r2SCAN gives Sc₂Ti₃C₂N₃ (space group I4/mmm, #139) a modulus of rigidity of 192 GPa and a Young's modulus E of 455 GPa.